DFT results

According to r²SCAN, a neutral Ir-site vacancy (V(Ir)) in Zn5Ag2Ir (space group C2/m) (32-atom simulation cell, with respect to the elemental phases) (remark: doubtful) has a defect formation energy of 1.2 eV. At the r²SCAN level, Zr substituting for Bi (site 1 of 2) in Sr2Bi2O5 (space group P21/m) (1 in 8) shows a lattice constant a of 7.305 Å, a b-axis length of 6.154 Å, a c of 7.732 Å, an average nearest-neighbor distance at the 3-coordinate dopant site of 1.981 Å and a volume change per atom of -1.781 %.